First-principles data

1. amorphous In-Ga oxide (In:Ga = 2:1), O atom (bonded to 2 In and 2 Ga; 3.61 Å from the defect) at an O vacancy (charge 0; the missing O was bonded to 2 In and 2 Ga; nearest metals In at 1.8 Å, Ga at 1.8 Å, In at 2.1 Å, Ga at 2.3 Å and Ga at 3.7 Å): r²SCAN (remark: not checked against measurements; a learned potential made the glass; with the core hole its sign may differ) initial-state O 1s binding-energy shift (relative to its element's mean in the defect-free film) 0.37 eV, initial-state O 1s binding-energy shift (relative to the same atom without the defect) -0.23 eV
2. amorphous indium-gallium oxide (1:5 In:Ga), O atom (bonded to 3 Ga; 2.97 Å from the defect) at interstitial H (charge -1; as a hydroxyl; nearest metals Ga at 2.2 Å, In at 2.6 Å, Ga at 2.8 Å, Ga at 2.8 Å and Ga at 3.1 Å): r²SCAN (remark: not checked against measurements; a learned potential made the glass; metals trap two of the electrons, and in HSE06 such forms are almost never as stable as charge +1; includes a lasting rearrangement of the glass; without the cell's charged background, about 0.2 eV higher per unit of positive charge; with the core hole its sign may differ) initial-state O 1s binding-energy shift (relative to its element's mean in the defect-free film) -0.10 eV, initial-state O 1s binding-energy shift (relative to the same atom without the defect) -0.63 eV